{"formula": "freestanding MgO thin film with (110) surfaces and 10 cation layers derived from the Fm-3m rocksalt structure", "case": "2×2 cell of area 50 Å², 2 O on each side replaced one-for-one with NH", "xc": "r2SCAN+rVV10", "remark": "not checked against measurements; sensitive to the arrangement of H", "mean bond length of NH bound to 4 cations (at the face with the lower vacuum level) [Å]": 2.16, "mean Bader charge of NH bound to 4 cations (at the face with the lower vacuum level) [e]": -1.58, "mean bond length of O bound to 4 cations (at the face with the lower vacuum level) [Å]": 2.01, "mean Bader charge of O bound to 4 cations (at the face with the lower vacuum level) [e]": -1.64}